Q: What does GGA-PBEsol give for Ag at the (11-24)[1-100] symmetric tilt grain boundary of hcp Ru (0.65 nm² per solute atom) (remark: the same calculation in r2SCAN missed its lab check)?
A: The minimum segregation energy over all sites, relative to a substitutional site in bulk Ru (negative if bound) is -1.20 eV.